First-principles data

ordered MoSe$_{0.5}$Te$_{1.5}$, neutral Te monovacancy (site 1 of 3) in a sheet, 36-atom supercell, referenced to the pure elements / HSE06 (remark: doubtful: it includes the strain energy of another functional's geometry) / E$_{f}$ 2.53 eV
Mg$_{14}$YSn (P$\bar{6}$m2), neutral Sn-on-Mg antisite (next to 12 Mg), 32-atom supercell, referenced to the pure elements / HSE06 (remark: doubtful: it includes the strain energy of another functional's geometry) / E$_{f}$ -0.24 eV
Ba3Sr3AgZn2 (P31m), neutral B interstitial, 27-atom cell, from the pure elements / r2SCAN / E$_{f}$ 0.90 eV
Fe$_{4}$Co$_{3}$Ni (R$\bar{3}$m), neutral Fe-on-Co antisite (site 2 of 2), 32-atom supercell, referenced to the pure elements / PBEsol / E$_{f}$ -0.01 eV
WMoSeTe3, neutral W vacancy in a sheet, 36-atom cell, from the pure elements / HSE06 (remark: doubtful: it includes the strain energy of another functional's geometry) / E$_{f}$ 4.30 eV
Rb$_{3}$Mn$_{2}$Br$_{7}$ (I4/mmm), neutral Mn monovacancy, 24-atom supercell, referenced to the pure elements / PBEsol (remark: not the ground state) / E$_{f}$ 0.90 eV
HfZr$_{3}$NbN$_{5}$ (I4mm), neutral Hf-on-Zr antisite (site 3 of 3), 50-atom supercell, referenced to the pure elements / r²SCAN+SOC (remark: doubtful: it includes the strain energy of another functional's geometry) / E$_{f}$ -0.42 eV
ordered In$_{0.4}$Ga$_{0.6}$P$_{0.4}$Sb$_{0.6}$ (Cm), neutral P monovacancy (next to 3 Ga and 1 In), 30-atom supercell, referenced to the pure elements / SevenNet-0+D3(BJ) (machine-learned potential) / E$_{f}$ 1.16 eV
Sc$_{8}$SiAs$_{3}$Te$_{4}$ (R$\bar{3}$m), neutral As-on-Sc antisite (next to 3 As and 3 Te), 32-atom supercell, referenced to the pure elements / PET-OMat-S (machine-learned potential) / E$_{f}$ 3.40 eV
SrLa$_{3}$Au$_{4}$ (P4/mmm), neutral Sr-on-La antisite (site 3 of 3), 32-atom supercell, referenced to the pure elements / r2SCAN / E$_{f}$ 0.12 eV
Ba3Hf2MnO9 (P-3m1), neutral O vacancy (next to 1 Hf and 1 Mn), 30-atom cell, from the pure elements / BLYP (remark: doubtful: it includes the strain energy of another functional's geometry) / E$_{f}$ 4.93 eV
BeCdSn$_{2}$As$_{4}$ (I$\bar{4}$2m), neutral Be monovacancy, 32-atom supercell, referenced to the pure elements / vdW-DF3-opt2 (remark: doubtful: it includes the strain energy of another functional's geometry) / E$_{f}$ 1.86 eV